Simulation summary

Calculations on a V_O + NH complex near the a-HfO2/a-InGaZn4O7 interface (0.6 Å into the amorphous InGaZn4O7 from interface 1) with DFT-HSE06 (remark: one site in one model; the passivant doesn't stay bonded at the defect; this method missed its lab check) yield a trap energy ET − EV for the +3/0 transition, with respect to the a-InGaZn4O7 valence band of 1.43 eV.